DFT results

Compound & Space group & Case & observed & Theory & Remark & Result \\
\hline
YFeC$_2$ (yttrium iron carbide) & No. 129 & - & - & DFT-PBEsol & - & magnetic moment 0.19 Bohr magnetons per atom \\
Pd$_7$Ge (palladium germanide) & No. 225 & - & - & r2SCAN+rVV10 & - & average volume per atom 14.7 Å³/atom \\
Sr2InBi5 & I4/mmm & on the lattice of Ca2InBi5 & - & DFT-HSE06 & - & density of states within about 0.2 eV of the Fermi energy 0.485 states/eV per atom \\
Hf-Li-Zn compound HfLi$_4$Zn & No. 216 & - & - & WC & doubtful: it includes the strain energy of another functional's geometry & formation energy 0.26 eV atom⁻¹ \\
LaHgSbS & No. 166 & under biaxial strain of -3.6% in the (0001) plane & - & DFT-PBEsol & doubtful: the gap is so narrow that the bands may be crossed or inverted & calculated minimum direct energy gap 0.126 eV \\
Ti$_2$Sn$_3$S$_5$Se$_5$ & No. 8 & - & - & PET-OMat-S+D3(BJ) (machine-learned potential) & - & formation energy -0.74 eV atom⁻¹ \\
SrCd$_4$Ge$_3$ (strontium cadmium germanide) & No. 123 & - & - & MACE-MPA-0 (machine-learned potential) & - & average volume per atom 24.2 Å³/atom \\
ScTa3O9 & Pnma & - & - & HSE12 & - & calculated energy band gap 4.61 eV \\
W-Rh-Ni compound WRhNi$_2$ & No. 123 & - & - & DFT-PBEsol & - & lowest zone-center optical phonon frequency (negative if imaginary) 133.7 1/cm \\
Ni-Pd-In-Sn compound Ni$_3$Pd$_3$InSn & No. 6 & +2% (010) biaxial strain, out-of-plane dimension fixed & - & vdW-DF2 & - & density of states within about 0.2 eV of the Fermi energy 0.714 states/eV per atom \\
Hf-Zr-Co-Sn compound Hf$_2$Zr$_4$CoSn$_2$ & No. 38 & - & - & DFT-PBEsol & - & average volume per atom 20.5 Å³/atom \\
Ne & No. 225 & at p = 4.5 GPa & Ne (solid, Fm-3m) at ambient pressure: electron mass = 0.5 m_e (from Wannier series of Xe impurity, impurity exciton spectra) & TM & - & effective mass of electrons 0.71 m0 \\